A Zn atom (bonded to 5 O at 1.98 to 2.26 Å) in InGaZnO4 (amorphous, low density, 4.75 g/cm³) (pristine structure from quench run 8) was studied in r²SCAN (remark: such values missed their lab check; a learned potential made the glass), where its quadrupole coupling C_Q of ⁶⁷Zn equals 21.2 MHz and its field-gradient asymmetry η equals 0.75.
Within optB88-vdW//rev-vdW-DF2, the reaction TiHNF* → TiNF* + H* on N/Ti-terminated TiN(100) (remark: this method puts whole depositions too far uphill) is found to have a reaction energy (each species adsorbed separately) of 1.19 eV.
Al(N(CH3)2)2(Cp)* → Al(N(CH3)2)2* + (Cp)* on the Al/Co-terminated CoAl(110) surface was studied in harmonic transition-state theory on RPBE//rev-vdW-DF2 (remark: the program warned about an electronic state), where its log10 of the forward rate constant in s⁻¹ (200 °C) equals 12.2, its log10 of the forward rate constant in s⁻¹ (300 °C) equals 12.5 and its log10 of the forward rate constant in s⁻¹ (400 °C) equals 12.7.
an isolated pair of neutral Mo and Pt atoms (lowest electronic state found, relative to the separate atoms) was studied in scalar-relativistic ωB97M-V (remark: not checked against measurements), where its interaction energy (0.35 Å apart) equals 10921.1 eV, its interaction energy (0.4 Å apart) equals 7499.3 eV, its interaction energy (0.45 Å apart) equals 5223.6 eV, its interaction energy (0.5 Å apart) equals 3702.4 eV, its interaction energy (0.6 Å apart) equals 2005.3 eV and its interaction energy (0.7 Å apart) equals 1159.3 eV.
InGaZnO4 (R3m) with Ta on 25% of the Ga sites (3.1×10²¹ cm⁻³) (crystal with Ga and Zn in separate layers, periodic array of neutral dopants, at the undoped r2SCAN lattice, no spin-orbit coupling) was studied in TASK on r2SCAN geometries (remark: not checked against measurements), where its mean energy of the minority-spin Ta d level in the conduction band (above the valence band edge) equals 6.15 eV, its bottom of the minority-spin Ta d level in the conduction band (above the valence band edge) equals 5.59 eV, its top of the minority-spin Ta d level in the conduction band (above the valence band edge) equals 6.70 eV, its filling of the minority-spin Ta d level in the conduction band equals 0.0 % and its share on Ta of the minority-spin Ta d level in the conduction band equals 57 %.
The H interstitial adjacent to a Ga atom occupying a Si lattice site in zinc-blende Si0.5Ge0.5 (chemically ordered alloy, most stable configuration at every charge state) was studied in r²SCAN (remark: not checked against measurements), where its lowest principal value of the elastic dipole (positive if it expands the crystal) (charge 0) equals 5.6 eV, its middle principal value of the elastic dipole (positive if it expands the crystal) (charge 0) equals 5.6 eV and its highest principal value of the elastic dipole (positive if it expands the crystal) (charge 0) equals 8.6 eV.
Within r2SCAN+rVV10, a lone Cu adatom on the Ni-alloyed Ru(0001) surface, with Ni in 25% of top-layer sites (remark: the program warned about an electronic state; the added element's arrangement is assumed) is found to have a distance to the nearest Ru atom (at the easiest hop's saddle) of 2.42 Å, a height above the clean surface's outermost atom (at the easiest hop's saddle) of 1.94 Å, a Bader charge (at the easiest hop's saddle) of 0.06 e and a magnitude of its Hirshfeld spin moment (at the easiest hop's saddle) of 0.00 μB.
Within RPBE, the bcc Mo(110) / 4 atomic planes of rock-salt TiC(001) / bcc Mo(110) junction (listed from the bottom up, matched at 7:5:7 surface cells, strained by up to 2%, each crystal's close-packed rows turned from the last one's by 9° then 9°) (remark: the same calculation in r2SCAN missed its lab check; an idealized interface) is found to have a work of adhesion (between the TiC and the upper Mo) of 3.02 J/m².
The etch step (*O)SiF3 + FNO(g) → *ONO + SiF4(g) (FNO breaking the last Si-O back bond; once the site has reacted with 1 HF) on amorphous SiO2 with a surface F coverage of 4.1 nm⁻² (reaction site: Si, initial bonds to F: 1.56, 1.57 and 1.57 Å, to O: 1.61 Å, bond broken: 1.61 Å, cell area: 1.45 nm²) was studied in RPBE//r2SCAN+rVV10 (remark: r2SCAN+rVV10 missed its lab check on barriers; a lower path may exist; one patch of a glass that a learned potential made; one site of one small amorphous model; the surface is metastable, as it has a lower form), where its activation barrier (from the adsorbed state) equals 1.19 eV, its transition-state energy (relative to the separated reactants) equals 1.21 eV and its reverse barrier (from the adsorbed products) equals 1.19 eV.
Within ωB97M-V/SMD//B3LYP-D4 with 12 explicit outer waters, [TeCl2(OH)2(H2O)] in water (square pyramidal, singlet) is found to have a total intrinsic atomic orbital charge on the outer waters of 0.14 e.
Within LDA, oxygen-deficient Dy-doped rutile TiO2 (2 Ti-site Dy and 1 O vacancy in 12 f.u.) (stress-free P1 phase, most stable arrangement tested, ideal rutile frame with a ≤ b, single-domain state at fixed strain and 0 K) (remark: the same calculation in r2SCAN+rVV10 missed its lab check; the rutile cell is partly reconstructed; the rutile cell can't hold a distortion that may lower it; a very soft mode makes the permittivity uncertain along one axis; functionals disagree over twofold along one direction; the cell is polar, so this may be a frozen ferroelectric's response; undoped rutile TiO2 comes out much too soft) is found to have a mean static permittivity of 73.1, a static permittivity along a of 34.3, a static permittivity along b of 32.6 and a static permittivity along c of 153.
Within HSE06-D3(BJ)//r2SCAN+rVV10, the etch step *Hf + *NH2 + HBr(g) → *Hf-Br + NH3(g) (HBr turning NH2 into NH3) on aminated monoclinic HfO2(001), with 3.8 bridging NH2 and 3.8 bridging OH per nm² (1.06 nm² cell) (remark: not checked against measurements; the surface is metastable, as it has a lower form) is found to have a reaction energy (from the separated reactants to the separated products) of -0.40 eV, a reaction energy (from the separated reactants to the separated products, at the best site found) of -0.65 eV and a reaction energy (from the separated reactants to the adsorbed products, before desorption) of -1.58 eV.
Within scalar-relativistic PBE0, a single gas-phase pair of neutral K and W atoms (lowest electronic state found, head-on collision, vs. center-of-mass energy) (remark: not checked against measurements; lacks spin-orbit coupling, which matters here) is found to have a distance of closest approach (at 1 eV) of 2.227 Å, a distance of closest approach (at 3 eV) of 1.981 Å, a distance of closest approach (at 10 eV) of 1.664 Å, a distance of closest approach (at 30 eV) of 1.383 Å and a distance of closest approach (at 100 eV) of 1.085 Å.
An Ag atom occupying a Ti lattice site in anatase (TiO2) was studied in r2SCAN with HSE06 band edges (remark: such peaks were too low in GaN), where its emission peak if radiative (hole capture at charge -2) equals 1.19 eV.
Within PBEsol, rutile-type TiO2 with 1 Te substituted for Ti per 16 formula units (stress-free, space group Cm, the ideal rutile cell's axes a ≤ b) (remark: the same calculation in r2SCAN+rVV10 missed its lab check; functionals disagree on how polar it is; the cell is polar, so this may be a frozen ferroelectric's response; undoped rutile TiO2 comes out much too soft) is found to have a soft-mode frequency along a of 23 cm-1, a soft-mode frequency along b of 23 cm-1, a soft-mode frequency along c of 46 cm-1, a soft-mode share of the ionic permittivity along a of 0.19, a soft-mode share of the ionic permittivity along b of 0.19 and a soft-mode share of the ionic permittivity along c of 0.37.
Within RPBE//rev-vdW-DF2, the reaction Ti(CH3CH(CH2)CH3)F3* → TiF3* + CH3CH(CH2)CH3* on Al-terminated γ-TiAl(110) (remark: this method puts whole depositions too far uphill; may include the slab's own magnetism) is found to have a reaction energy (each species adsorbed separately) of 0.42 eV.
Within r2SCAN+rVV10, the reaction H(surface) + HBr(g) → Br(surface) + H2(g) on H-terminated Si(111) surface, one H atop each top Si atom, after Br substitution of 2.6 H nm⁻² (1.15 nm^2 surface supercell) (remark: this method missed its lab check on metals) is found to have a mean reaction energy (from zero up to this coverage) of -0.96 eV and a mean reaction energy (from 0.9 per nm² up to this coverage) of -0.95 eV.
the Si-Ge bond-breaking step in wet etching of SiGe (modeled by the SiH3-GeH3 cluster) by liquid water (in neat water with 3 additional explicit waters, direct route without adduct formation) was studied in DLPNO-CCSD(T)/CBS//B3LYP-D4 plus ωB97M-V/SMD solvation (remark: this method missed its lab check; ωB97M-V's barriers for Ge and SiGe are far above those from measured etch rates), where its Gibbs energy barrier at 25 °C (largest rise from the reactants or any minimum reached first) equals 121.2 kJ/mol and its log10 of the Eyring rate per bond in s⁻¹ (25 °C, in pure water) equals -8.4.
the P21/c phase of ZrO2 (epitaxial constraint: polar phase (011), biaxial strain -1%, orientation chosen by lowest energy for this phase) was studied in r²SCAN (remark: not checked against measurements), where its shortest edge of the pseudocubic cell equals 5.145 Å, its middle edge of the pseudocubic cell equals 5.233 Å and its longest edge of the pseudocubic cell equals 5.425 Å.
Within scalar-relativistic r2SCAN, an isolated pair of neutral Xe and Pt atoms (lowest electronic state found, spin-unrestricted) is found to have an expectation value of S² (1.5 Å apart) of 0.00, an expectation value of S² (1.6 Å apart) of 0.00, an expectation value of S² (1.8 Å apart) of 0.00, an expectation value of S² (2 Å apart) of 0.00, an expectation value of S² (2.2 Å apart) of 0.00 and an expectation value of S² (2.4 Å apart) of 0.00.
Within B3LYP-D4/C-PCM with 12 explicit outer waters, [VF3(H2O)3]⁻ dissolved in water (six-coordinate octahedral, total spin 3/2) is found to have a mean bond length from V to F of 2.101 Å, a mean bond length from V to water of 2.193 Å, a number of hydrogen bonds donated to the outer waters of 6 and a number of hydrogen bonds accepted from the outer waters of 9.
Within r2SCAN molecular dynamics, one impact of a neutral 6.8 eV Xe atom on bare Pt(111) (incident at 45° from the normal, on a line that passes 1.84 Å from Pt at the top and 1.91 Å from Pt at the top, slab at 0 K) (remark: not checked against measurements; one trajectory, not a mean) is found to have a number of the slab's bonds left broken of 0.00.
2H-MoSe2:Re (P63/mmc, [Re] = 3.2×10²⁰ cm⁻³, 2% of Mo sites) (bulk layered structure, superlattice of neutral dopant atoms, dopant-free r2SCAN+rVV10 cell parameters) was studied in r2SCAN on r2SCAN+rVV10 geometries (remark: not checked against measurements), where its change from spin-orbit coupling in the Fermi level's depth in the band (undoped host with as many electrons in rigid bands) equals 0.000 eV.
Within PBEsol, wurtzite AlN co-doped with B (12.5% of cation sites) and Gd (12.5% of cation sites) (σ = 0, single SQS configuration, Al36B6Gd6N48) is found to have a static permittivity perpendicular to c (at fixed strain) of 10.68 and a static permittivity along c (at fixed strain) of 12.15.
Within r2SCAN+rVV10, m-phase Hf0.5Zr0.5O2 (P21/c) with a germanium content of 6.25% of all cations (epitaxially strained to the (001) plane of the polar phase at 0% biaxial strain, in its own lowest-energy orientation, single Hf15Zr15Ge2O64 SQS) is found to have a density of 7.866 g/cm³ and an effective polar phonon frequency of 340 cm-1.
Within scalar-relativistic r2SCAN, a single gas-phase pair of neutral Sc and Ba atoms (different orbitals for different spins, lowest state found) is found to have an expectation value of S² (1.2 Å apart) of 8.76, an expectation value of S² (1.3 Å apart) of 8.76, an expectation value of S² (1.4 Å apart) of 8.76, an expectation value of S² (1.5 Å apart) of 3.76, an expectation value of S² (1.6 Å apart) of 3.76 and an expectation value of S² (1.8 Å apart) of 3.76.
Within HSE06, an interstitial N2 molecule in amorphous In-Ga-Zn oxide (In:Ga:Zn = 2:3:1) (Fermi level at the conduction band minimum, against N2 gas) (remark: a learned potential made the glass; not checked against measurements; without dispersion) is found to have a standard deviation over sites beside voids of the formation energy (charge 0) of 0.50 eV.
Within HISS, interstitial H in amorphous In-Ga oxide (In:Ga = 1:1) (180-atom sample no. 7, Fermi level at the conduction band minimum, against ½H2) (remark: a learned potential made the glass; the activation energy is too high, to judge by measurements) is found to have a lowest formation energy plus long-range migration barrier (charge +1) of 0.80 eV.
Within HSE06, interstitial H next to interstitial O in β-Si3N4 [P63/m] (net spin 1 μB at charge 0 and 0 μB at charge -1, in a metastable form at charge -1) (remark: one charge is never the lowest (negative U); from an extrapolated curve; such values missed their lab check) is found to have a relaxation energy (charge 0, from the geometry of charge -1) of 1.20 eV and a Huang Rhys factor (charge 0, from the geometry of charge -1) of 26.
Within r²SCAN, Al on Zn's site in wurtzite ZnO [P63mc] is found to have a Bader charge of the Al atom (defect charge +1) of 2.57 e.
A Ga atom (bonded to 4 O; 3.60 Å from the defect) at interstitial H (charge +1; as a hydroxyl; nearest metals Ga at 2.3 Å, Zn at 2.5 Å, In at 2.6 Å, In at 2.9 Å and Ga at 2.9 Å) in non-crystalline In–Ga–Zn oxide with [In]:[Ga]:[Zn] = 1:3:6 was studied in HSE06 on r2SCAN geometries (remark: such values missed their lab check; a learned potential made the glass), where its quadrupole coupling C_Q of ⁷¹Ga equals 23.0 MHz.
the aqueous cleavage of the Sn-O bond of Sn(CH3)(OH)2-OSn(OH)2CH3 (a cluster model of a tin-oxo resist) by HO2⁻ (keeping its O-O bond) (3 further explicit waters, etchant at 1 mol/L, a path on which the metal first binds the new group) was studied in ωB97M-V/SMD//B3LYP-D4 (remark: this method missed its lab check; no saddle was found, so a constrained structure stands in for it; includes the metal's uptake of water; the metal may hold too few waters; forms with a further bridge, which can be much lower, were left out), where its electronic energy of the third transition state relative to the separated reactants (Sn-O breaks) equals -83.4 kJ/mol.